With harmonic transition-state theory on optB88-vdW//rev-vdW-DF2, we obtain for the reaction CH3CH(CH3)OH* → CH3C(CH3)OH* + H* on Mo(110) precovered with 1.8 CH2CHCHCH2 per nm² (1.12 nm² cell) (remark: the same calculation in rev-vdW-DF2 missed its lab check on clean surfaces' barriers; the layer has a lower arrangement that the search missed; may be too fast, as any rise to the separated fragments isn't counted) a base-10 logarithm of the forward reaction rate constant in s⁻¹ at 200 °C of 3.9, a base-10 logarithm of the forward reaction rate constant in s⁻¹ at 300 °C of 5.4 and a base-10 logarithm of the forward reaction rate constant in s⁻¹ at 400 °C of 6.5.
Calculations on the reaction Ir(acac)(CO)2* → Ir(CH3C(O)CC(CH3)O)(CO)2* + H* on Ir(211) precovered with 2.2 Si per nm² (1.82 nm² cell, acac: acetylacetonate) with harmonic transition-state theory on RPBE//rev-vdW-DF2 (remark: may be too fast, as any rise to the separated fragments isn't counted) yield a base-10 logarithm of the forward reaction rate constant in s⁻¹ at 200 °C of 12.6, a base-10 logarithm of the forward reaction rate constant in s⁻¹ at 300 °C of 13.1, a base-10 logarithm of the forward reaction rate constant in s⁻¹ at 400 °C of 13.1 and a log10 of the reaction probability per incident gas molecule at 300 °C of 0.0.
With harmonic transition-state theory on r2SCAN+rVV10//rev-vdW-DF2, we obtain for CHCCCH* dissociation to 2 CHC* on Rh(100) (remark: the same calculation in rev-vdW-DF2 missed its lab check on barriers) a base-10 logarithm of the forward reaction rate constant in s⁻¹ at 200 °C of 0.0, a base-10 logarithm of the forward reaction rate constant in s⁻¹ at 300 °C of 2.4, a base-10 logarithm of the forward reaction rate constant in s⁻¹ at 400 °C of 4.0, a log10 of the reverse rate coefficient in s⁻¹ per surface site at 300 °C, for unit coverages of the reacting species of -2.0 and a log10 of the reaction probability per incident gas molecule at 300 °C of 0.0.
With harmonic transition-state theory on optB88-vdW//rev-vdW-DF2, we obtain for RuCl(CO)3* → RuCl(CO)2* + CO* on Ru(0001) (remark: the same calculation in rev-vdW-DF2 missed its lab check on barriers; a ligand is bound by another atom than usual; an earlier saddle may be higher) a base-10 logarithm of the forward reaction rate constant in s⁻¹ at 200 °C of 8.7, a base-10 logarithm of the forward reaction rate constant in s⁻¹ at 300 °C of 9.7 and a base-10 logarithm of the forward reaction rate constant in s⁻¹ at 400 °C of 10.4.